Computed values

| crystal | space group | case | theory | share of a single magnetic ion species in the poorer gap edge's states by dynamical mean field theory (DMFT) [%] |
|---|---|---|---|---|
| MgVO2 | P4/mmm | double counting: following, bands: pbesol, kelvin: 600 | PBEsol+DMFT at 600 K | 84 |
| CaFeO$_2$ | I4$_1$/amd, No. 141 | - | PBEsol+DMFT at 600 K | 75 |
| VSe | P6$_3$/mmc, No. 194 | double counting: following, bands: r2scan, kelvin: 600 | r²SCAN+DMFT at 600 K | 86 |
| V$_3$(BO$_3$)$_2$ | Pnnm, No. 58 | double counting: following, bands: r2scan, kelvin: 600 | r²SCAN+DMFT at 600 K | 71 |
| AlVO$_3$ | R-3, No. 148 | double counting: following, bands: r2scan, kelvin: 600 | r²SCAN+DMFT at 600 K | 88 |
| Gd3RuO7 | Cmc21 | - | PBEsol+DMFT at 600 K | 50 |
| Ni$_2$O$_3$ | R-3c, No. 167 | double counting: following, bands: r2scan, kelvin: 600 | r²SCAN+DMFT at 600 K | 0.00 |